DFT results

formula, space group, method, direct absorption onset at α = 1 μm⁻¹ [eV], calculated absorption threshold measured from the band-gap energy [eV], direct absorption onset at α = 10 μm⁻¹ [eV], coefficient of direct absorption for 589 nm light [per μm], "ideal solar cell efficiency η (thickness L = 0.5 μm, direct absorption) [%]"
Ca2BiNbO6, "Cmc21, no. 36", r2SCAN shifted to the HSE06 gap, 4.92, 0.58, 5.29, 0.00, 0.0
Li6Pt2O7, "P-1, no. 2", r2SCAN shifted to the HSE06 gap, 3.09, 0.13, 3.27, 0.00, 3.4